## Sr2AuN (space group R3m)
HSE results
calculated smallest direct gap: 1.320 eV

## SnSSe (space group P2/m), atomically thin sheet, 1 layer
HSEsol results
calculated smallest direct gap: 1.768 eV

## Hg$_{3}$CdSe$_{2}$Te$_{2}$ (space group R3m), (11$\bar{2}$0) face, 11.2 Å film
HSE results
calculated smallest direct gap: 1.156 eV

## Gd2S3-type yttrium oxide (space group Pnma), (001) face, 6.4 Å film
HSEsol results
calculated smallest direct gap: 4.921 eV
experiment: bulk Y2O3 (Ia-3): band gap = 5.6 eV (approximate value)

## NaAg2AsO4 (space group I-42m), (100) surface, 9.9 Å film
HISS results
calculated smallest direct gap: 3.011 eV

## Ba2TiSe4 (space group I4/mmm), (100) surface, 9.8 Å film
HSE results
calculated smallest direct gap: 1.138 eV

## Zn$_{4}$MgSe$_{4}$Te (space group Imm2), (010) face, 6.1 Å film
HSE results
calculated smallest direct gap: 2.417 eV

## Mg$_{3}$SeTe$_{2}$ (space group Cc), (010) face, 13.3 Å film
HSE results
calculated smallest direct gap: 3.257 eV

## ZnBa$_{2}$NAs (space group P2$_{1}$/m), (010) face, 8.3 Å film
r²SCAN results
calculated smallest direct gap: 1.066 eV

## MgCaSi$_{2}$P$_{4}$ (space group I$\bar{4}$), (100) face, 9.5 Å film
HSE results
calculated smallest direct gap: 1.319 eV

## In2GaAl2As5 (space group C2), (100) surface, 18.5 Å film
HSE results
calculated smallest direct gap: 1.685 eV

## Hg$_{2}$Cd$_{2}$STe$_{3}$ (space group Cm)
HSE results
calculated smallest direct gap: 0.309 eV

## Cd4HgSeTe4 (space group Imm2), (100) surface, 9.1 Å film
HSE results
calculated smallest direct gap: 1.959 eV

## Zn$_{3}$HgS$_{3}$Te (space group P3m1), (11$\bar{2}$0) face, 4.0 Å film
HSE results
calculated smallest direct gap: 3.329 eV

## Al$_{3}$InPAs$_{3}$ (space group P3m1), (11$\bar{2}$0) face, 8.1 Å film
DFT-LDA results
calculated smallest direct gap: 1.704 eV

## ordered In$_{0.6}$Al$_{0.4}$Sb (space group R3m)
WC results
calculated smallest direct gap: 0.194 eV

## MgHg2Zn2Se5 (space group I-4m2), (100) surface, 6.2 Å film
HSE results
calculated smallest direct gap: 2.010 eV

## gallium vanadate (GaVO$_{4}$) (space group C2/m), (001) face, 18.6 Å film
HISS results
calculated smallest direct gap: 4.378 eV

## BeZn3Se4 (space group R3m), (11-20) surface, 7.8 Å film
HSE results
calculated smallest direct gap: 3.204 eV

## magnesium silicide (Mg$_{2}$Si) (space group Fm$\bar{3}$m)
N12 results
remark: doubtful: the gap is so narrow that the bands may be crossed or inverted
calculated smallest direct gap: 2.182 eV
experiment: smallest direct gap = 2.17 eV

## 2H-barium nickelate (space group P6$_{3}$/mmc)
vdW-DF2 results
calculated smallest direct gap: 1.442 eV

## BiAlNi$_{2}$Ti$_{2}$ (space group I$\bar{4}$2d), (110) face, 10.3 Å film
r²SCAN results
remark: doubtful: the gap is so narrow that the bands may be crossed or inverted
calculated smallest direct gap: 0.138 eV

## plumboselite (Pb3SeO5) (space group Cmc21), sheet, 1 layer
DFT-LDA results
calculated smallest direct gap: 3.084 eV

## SrSn2Se3 (space group P-3m1), (10-10) surface, 11.1 Å film
GW (G₀W₀@r2SCAN) results
calculated smallest direct gap: 1.393 eV